First-principles data

compound  system  theory  remark  quadrupole coupling C_Q of ⁶⁷Zn [MHz]  field-gradient asymmetry η
InGaZnO₄ in a low-density amorphous state at 4.75 g/cm³  Zn atom (bonded to 4 O; to 5 O without the defect; 2.50 Å from the defect) at an O vacancy holding two H (charge 0; as two H on metals; the missing O was bonded to 2 In, 1 Ga and 1 Zn; nearest metals In at 2.0 Å, Ga at 2.3 Å, In at 2.5 Å, Zn at 2.5 Å and Zn at 3.4 Å)  r2SCAN  such values missed their lab check; a learned potential made the glass  -44.4  0.76